| compound | functional | result |
|---|---|---|
| P3121 BeF2(10-11) on F-43m AlAs(110) | r2SCAN+rVV10 | work of separation per unit area 0.644 J/m^2; d_min (film–substrate) 1.81 Å; interfacial dipole shift 0.740 eV |
| trigonal AgScSe2 (10-10)/cubic cadmium telluride (100) interface | r2SCAN+rVV10 | work of separation per unit area 0.791 J/m^2; d_min (film–substrate) 2.68 Å; interfacial dipole shift -0.348 eV |
| fcc gold (100)/cubic titanium nitride (100) interface | r2SCAN+rVV10 | work of separation per unit area 1.59 J/m^2; d_min (film–substrate) 2.79 Å; V_CPD 2.29 eV |
| rhombohedral RbLuO2 (0001)/rhombohedral RbTmS2 (0001) interface, coincidence cell 2 | r2SCAN+rVV10 | work of separation per unit area 1.08 J/m^2; d_min (film–substrate) 2.65 Å; interfacial dipole shift -0.217 eV |